[GGA-PBE] TiGe2O6 in C2: electron effective mass = 1.60 m_0
[GLLB-SC] Li2SrGeS4 in I-42m, -1.6% biaxial strain in the (001) plane: electron effective mass = 0.45 m_0
[r²SCAN] RbAu3S2 in C2/m, -0.75% uniaxial strain along [010]: electron effective mass = 0.38 m_0
[WC] GeBi₃SbS₇ in P3m1, no. 156, (0001)-plane biaxial strain: -3%: electron effective mass = 0.22 m_0
[PBE+U] La₂Ag₂Ti₃O₁₀ in I4/mmm, no. 139: electron effective mass = 0.66 m_0
[GGA-PBEsol] RbMnSb in P4/nmm, no. 129, biaxially strained by +3% in the (001) plane, cell otherwise fixed (remark: doubtful): electron effective mass = 1.61 m_0
[GGA-PBEsol] ordered CuIn₀.₅Al₀.₅O₂ in P3̄m1, no. 164, (0001)-plane biaxial strain: -0.8%: electron effective mass = 0.52 m_0
[GGA-PBE] cristobalite-type BPO₄, -1.5% uniaxial deformation along [110]: electron effective mass = 0.58 m_0
[GGA-PBEsol] Ag₂CO₃ in P2₁/m, no. 11: electron effective mass = 0.79 m_0
[r2SCAN+rVV10] Sn₂SbVO₆ in Amm2, no. 38 (remark: doubtful): electron effective mass = 1.81 m_0
[GLLB-SC] β-Si₃N₄ in P6₃/m, no. 176, shear strain of +4.5% between the [112̄0] and [11̄00] directions: electron effective mass = 0.44 m_0 [experiment: Si3N4 (amorphous): electron mass 0.5 m_e (film, approximate value)]
[PBE+U] SrAl₂TiO₆ in P4/mmm, no. 123: electron effective mass = 0.97 m_0